DFT results

HSE06 predicts that the (010) surface of GeLa4P2 [Cmcm, No. 63] (slab thickness = 13.7 Å) has a work function Φ of 2.77 eV. HSE06 gives the (110) surface of S3SeSnTi [Imm2, No. 44] (slab thickness = 10.1 Å) a valence band maximum below the vacuum level of 6.18 eV. LDA predicts that a slab model of the (100) surface of AuBi2Sr (film thickness ~7 Å, plane indexed on the ordered lattice) (remark: doubtful) has a density of states within about 0.2 eV of the Fermi energy of 0.604 states/eV per atom. MS-B86bl predicts that a rhodium substitutional on vanadium (site 1 of 3) in Ba5O14V5 [P-3m1, No. 164] (1 of 5 replaced) has a density of states within about 0.4 eV of the Fermi energy of 0.221 states/eV per atom, a spin polarisation of the electronic states near the Fermi level of 95.08 %, a net μ_spin per cell of 5.001 μB and a largest on-site spin moment of 1.917 μB. EAM (force field) predicts that the (11-20) surface of AgCu2Ni [R-3m, No. 166] (slab thickness = 7.9 Å) has a surface energy per unit area of 1.37 J/m^2. LDA gives Co substituting for S (site 3 of 8) in AsS2 [P21] (1 in 16) a net μ_spin per cell of 1 μB and a largest on-site spin moment of 0.863 μB. HISS predicts that the (100) surface of CoNi2Pd [I-4m2, No. 119] (slab thickness = 5.4 Å) (remark: doubtful: it includes the strain energy of another functional's geometry) has a surface energy per unit area of 1.18 J/m^2. r2SCAN predicts that the (010) surface of Na2Ni2S4Ti [C2/m, No. 12] (slab thickness = 7.0 Å) has a density of states within about 0.2 eV of the Fermi energy of 0.700 states/eV per atom. PBEsol predicts that a (101) film of FeAu4 (about 8 Å thick ({551} on the underlying cubic axes)) has a density of states within about 0.2 eV of the Fermi energy of 0.632 states/eV per atom, a spin polarisation of the electronic states near the Fermi level of -43.45 % and a largest on-site spin moment of 3.069 μB. HSE06 gives the (010) surface of Li3Tl2Br5 [C2/m] (6.3 Å film) a conduction band minimum below the vacuum level of 2.64 eV. MS-B86bl predicts that the (110) surface of PSb2Y3 [I4/mmm, No. 139] (slab thickness = 11.9 Å) (remark: doubtful: it includes the strain energy of another functional's geometry) has a surface energy per unit area of 0.49 J/m^2. r2SCAN gives a tungsten substitutional on titanium in Cu4Ga2MnTi [P4/mmm, No. 123] (1 of 4 replaced) an energy of substitution of 2.32 eV.